First-principles data

We ran hybrid DFT (HSE06) on the Cu5PtSc6(010) surface (Cmmm, orthorhombic) (13.6 Å thick film) and found that its work function is 3.56 eV.
We ran DFT (r2SCAN) on substitutional Mn on the Sn site (next to 1 Ge and 3 Sn) in Ge7Sn5 (P3, trigonal) (1 of 15 replaced) and found that its density of states within about 0.4 eV of the Fermi level is 0.155 states/eV per atom, its spin polarisation near the Fermi level is 13.54 %, its net spin moment of the cell is 3.991 μB and its largest spin moment on one atom is 4.006 μB.
We ran hybrid DFT (HSE06) on a neutral missing Cd atom in CdCl3Fr (Pm-3m, cubic) (40 atoms/cell) (remark: doubtful: the moment doesn't fit the electron count, so bands are partly filled on this k-mesh) and found that its calculated widest gap near the Fermi level is 3.566 eV, its calculated gap between filled and empty levels is 0.000 eV, its net spin moment of the cell is 0.750 μB and its largest spin moment on one atom is 0.050 μB.
We ran OFR2 on a neutral missing Hf atom in ordered Hf0.5Ti0.5C (P4/nmm, tetragonal) (32-atom simulation cell, with respect to the elemental phases) (remark: doubtful: it includes the strain energy of another functional's geometry) and found that its formation energy is 9.10 eV.